DFT results

compound, space group, case, functional, remark, average electron effective mass [m0], measured
BaSnO2, #99, -, optB88-vdW, -, 0.38, -
PbTi2SnO6, #123, P = 1.5 GPa, GGA-PBE, doubtful, 0.68, -
ordered CdS0.6Se0.4, #119, -, GGA-PBEsol, -, 0.08, -
Cs2PbSnBr6, #225, "+1.6% [001] uniaxial strain, lateral dimensions fixed", revTPSS, -, 0.19, -
Al4Sb3Bi, #115, -, PW91, -, 0.05, -
LaBiAl2O6, #125, -, GGA-PBE, -, 0.61, -
Cd6S3Se2Te, #156, -, TASK, -, 0.18, -
ordered PbS0.75Te0.25, #8, -, GGA-PBE, doubtful, 0.44, -
CdSn2GeO4, Cm, -, GLLB-SC, -, 0.70, -
HfSi2C3, P3m1, -, GGA-PBE, doubtful, 0.68, -
ordered W0.5Mo0.5S2, -, "two-dimensional (2D) nanosheet, under an in-plane biaxial strain of +0.5%", GLLB-SC, -, 0.36, -
MgGeN2, R3m, -, DFT-LDA, -, 0.14, -
Pb2SnZrO6, Fm-3m, -, GGA-PBE, -, 0.29, -
HfGeSi2O8, #119, -, GGA-PBE, -, 0.36, -
MgZn2O3, #156, -, GGA-PBE, -, 0.21, -
ordered MoS0.5Se1.5, #156, +1% (0001) biaxial strain, r2SCAN+D3(BJ), -, 0.66, -
ordered In0.2Ga0.8P, #44, uniaxial strain ε = +4.5% along [100], TASK, doubtful, 0.41, -
Li3Br2I, #139, -, GGA-PBEsol, -, 0.34, -
Na2SiO3, Cmc21, +1.2% biaxial strain in the (010) plane, revPBE, -, 0.48, -
PbHfO3, #221, fixed PbTiO3 cell, r²SCAN, -, 0.26, -
ordered Ge1.5Si1.5N4, #6, -, GLLB-SC, -, 0.36, -
Sr2TiSnO6, I4/m, +1.5% uniaxial strain along [001], GGA-PBEsol, -, 0.60, -
ordered CuI0.25Cl0.75, #215, -3% (111) biaxial strain, GLLB-SC, -, 0.27, -
ordered MoS0.25Se1.75, #156, +1% (0001) biaxial strain, rev-vdW-DF2, -, 0.70, -
4H-SiC, P63mc, -, GGA-PBEsol, -, 0.35, "electron mass = 0.4 m_e (4H, per valley with 3 valleys, used for Richardson constant on (0001))"
GaAlP2, Cm, +2.4% uniaxial strain along [010], mBJ, -, 0.37, -
ordered In0.75Ga0.25Te, #156, -2% (0001) biaxial strain, PBE+D3(BJ), doubtful, 0.31, -
GaS, -, two-dimensional (2D) nanosheet, MS2, doubtful, 0.70, -
2H-PbI2, P-3m1, -2.4% biaxial strain in the (0001) plane, PBE+D3(BJ), -, 0.30, -
B6N5P, #8, -, GGA-PBE, -, 0.45, -
Ga2AlBN4, #25, -, DFT-LDA, -, 0.31, -
CsP2BiSe6, P21, -, GGA-PBE, doubtful, 1.84, -